DFT results

Crystal & Space group & Case & Functional & Remark & Result \\
\hline
one F atom replacing one O atom in a-InGaZnO4 cooled at a rate of 3 K ps⁻¹ & - & mean over sites, Fermi level at the conduction band minimum, against ½F2 and ½O2 & HSE06 (relaxed in HSE06) & a learned potential made the glass; not checked against measurements; some sites trap no further electrons; some of its traps are shallow in r2SCAN, and may ionise in a larger cell & charged-state formation energy (q = -1) 0.65 eV \\
supported Au_3 cluster on bare β-phase Mo2N(001) & - & lowest heaped or upright form & PBEsol & - & r_min(Au-Au) within the cluster 2.50 Å; min. distance to a surface molybdenum atom 2.76 Å; Σq_Bader over the cluster atoms -0.81 e; total Hirshfeld spin moment of the cluster 0.0 μB; energy to detach the cluster from the support with its shape held frozen (positive if bound) 4.11 eV \\
methyl-functionalized amorphous SiO2 (model of SiOCH) with 2.8 Si-CH3/nm² and 1.4 OH/nm² & - & reaction [C4H10O3P]* + Ru(PhEt)(Et-chd) → [C4H10O3P]Ru(PhEt)* + Et-chd (Ru(PhEt)(Et-chd) = (1-ethyl-1,4-cyclohexadiene)(ethylbenzene)ruthenium) at a full inhibitor layer of butylphosphonic acid (bound by BuPO3H2 + OH* → PC4H10O3* + H2O; 0.7 per nm²), 1.45 nm² cell & r²SCAN+rVV10 & not checked against measurements; from a constrained structure, not a true saddle; one patch of a glass that a learned potential made; the constraint may raise the top; the products lie above the transition state; the slab may have a lower form & transition-state energy relative to the separated reactants 2.03 eV \\
a polycrystalline L12 Al3Sc interconnect line with no liner & - & trench twice as deep as wide, 295 K, diffuse walls, grains as long as the conductor is wide & r²SCAN + a Boltzmann-Landauer line model & not checked against measurements; some of the line model's inputs missed their lab checks; the comparison may favor copper; the grain boundaries' resistance may depend on the cell & ratio of line resistance to that of Cu with a 1 nm liner, 10 nm trench 2.71; ratio of line resistance to that of Cu with a 1 nm liner, 20 nm trench 3.34; ratio of line resistance to that of Cu with a 1 nm liner, 50 nm trench 3.69 \\
ring-opening step cyclo[C(CH3)(O)CHCHCHCH]* -> CH3C(O)CHCHCHCH* on the Ir(211) surface & - & - & rev-vdW-DF2 & not checked against measurements & reaction energy with each species adsorbed separately -0.10 eV \\
amorphous GeS2 network & - & one H2 molecule, at one cell's bottleneck, in a ring of 9 Ge and 8 S atoms, centred 2.37 Å from the nearest atom of the undisturbed glass, closest contact H to S 2.49 Å & r²SCAN on r²SCAN+rVV10 geometries & not checked against measurements; a learned potential made the glass; the top is approximate, as no saddle converged & activation energy for permeation, from the gas phase to the top of the easiest path through the glass 0.36 eV; activation energy for diffusion, from the most stable site to the top of the easiest path through the glass 0.38 eV \\
freestanding ZrO2 membrane with (101) faces and 8 cation layers, derived from the polar oIII polymorph (Pca2_1) & - & polar axis c, with 1 × (F⁻ added on the positive face and O replaced by F on the negative face) per 37 Å² cell & r²SCAN+rVV10 & not checked against measurements & mean bond length of F bound to 1 cation (at the polarization's negative face) 1.92 Å; mean Bader charge of F bound to 1 cation (at the polarization's negative face) -0.71 e; average bond length of 3-fold coordinated O at the negative polar surface 2.13 Å; mean atoms-in-molecules (AIM) charge per O atom bonded to 3 cations at the negative (P−) polar face -1.32 e \\
amorphous Ta2O5 surface bearing 4.7 OH groups per nm² & - & reaction O-H* + Ru(PhEt)(Et-chd) → O-Ru(Et-chd)(PhEt·H)* (Ru(PhEt)(Et-chd) = (1-ethyl-1,4-cyclohexadiene)(ethylbenzene)ruthenium), 1.27 nm² cell & rev-vdW-DF2//r²SCAN+rVV10 & not checked against measurements; one patch of a glass that a learned potential made; the path runs on past a lower product; the slab has a lower form & adsorbed-product state energy with respect to the isolated reactants -0.66 eV \\
pristine ruthenium (0001) substrate & - & Cl atom (bonded to Mo) of intact adsorbed MoCl5, coverage 0.99 per nm² & PBEsol ΔSCF on r²SCAN+rVV10 geometries & not checked against measurements; a charge-transfer final state, so the main line may lie higher & ΔBE(Cl 2p3/2) vs. Cl bonded to H in HCl(g) (adsorbate-free surface work function Φ added) -4.83 eV \\
O-site vacancy in 2:1 Ga:Zn amorphous oxide (cation atomic ratio) & - & 168-atom sample no. 6 & HSE06 (relaxed in HSE06) & a learned potential made the glass; not checked against measurements & Em (long-range, from the deepest site), q = +2 1.24 eV \\
CuAl2 & I4/mcm & Ru diffusion by exchange with a vacancy, on Al's site, paired with a vacancy of Al, rich limits set by the pure elements or spontaneous vacancies, ignoring other compounds & RPBE on r²SCAN geometries & the same calculation in r2SCAN missed its lab check; an upper bound; diffusion in real samples may be far faster & activation energy of diffusion with equilibrium vacancies, Cu-rich 1.75 eV; activation energy of diffusion with equilibrium vacancies, Al-rich 1.98 eV \\
reaction MoH2Cp2* → MoH2(cyclo[CCHCHCHCH])(Cp)* + H* on Mo(110) precovered with 11.4 H per nm² & - & 1.75 nm² cell & harmonic transition-state theory on optB88-vdW//rev-vdW-DF2 & the same calculation in rev-vdW-DF2 missed its lab check on clean surfaces' barriers; an adsorbed state may be short-lived; the barrier may be far too high, as the path may not begin at the reactant's lowest pose; may be too fast, as any rise to the separated fragments isn't counted & 200 °C forward rate constant, log10(k/s⁻¹) 4.0; 300 °C forward rate constant, log10(k/s⁻¹) 5.6; 400 °C forward rate constant, log10(k/s⁻¹) 6.8 \\